First-principles data

Formula & Symmetry & System & Method & Surface energy [J/m2] \\
\hline
In$_2$SrAs$_2$ & P6$_3$/mmc, No. 194 & (10$\bar{1}$0) surface & r²SCAN+rVV10 & 0.77 \\